1. amorphous SiO2 with 4.1 Si-CH3 per nm², C atom (bonded to 2 H, C and Al; one of 3 alike) of intact adsorbed AlEt3, coverage 0.69 per nm²: HSE06 ΔSCF on r²SCAN+rVV10 geometries (remark: not checked against measurements; one small patch, and a learned potential made the glass; at best metastable, as a reacted form is lower) C 1s CLS (ref. C bonded to 2 H, C and Al in AlEt3 gas) -1.74 eV
2. Mo(110) with half a monolayer of O adsorbed at three-fold hollows in a (2×1) pattern, C atom (bonded to O and Mo; one of 5 alike) of intact adsorbed Mo(CO)6, at a coverage of 0.89/nm²: r²SCAN ΔSCF on r²SCAN+rVV10 geometries (remark: not checked against measurements; at best metastable, as a reacted form is lower) chemical shift ΔEb of the C 1s photoelectron line after adding the work function of the surface without adsorbates, taking C attached to O and Mo in gas-phase Mo hexacarbonyl as zero -2.14 eV, initial-state part of the C 1s shift (relative to C bonded to O and Mo in gaseous hexacarbonylmolybdenum, after adding the adsorbate-free surface's work function) -0.05 eV, final-state (screening) part of the C 1s shift (relative to C bonded to O and Mo in gaseous hexacarbonylmolybdenum, after adding the adsorbate-free surface's work function) -2.09 eV
3. clean Ru(0001) surface, C atom (bonded to 3 H and N; one of 8 alike) of intact adsorbed Ti(NMe2)4, at a coverage of 0.99/nm²: PBEsol ΔSCF on r²SCAN+rVV10 geometries (remark: not checked against measurements) C 1s binding energy shift with respect to C bound to 3 H and one N in gas-phase TDMAT (work function of the adsorbate-free surface added) -0.37 eV